First-principles data

Q: What does RPBE at r2SCAN's lattice give for Si incorporated on the La sublattice in A-type La2O3 (charge +1, nearly C3v symmetry)?
A: The ⟨d(Si–O)⟩ over 4 O neighbors of the defect Si is 1.670 angstrom.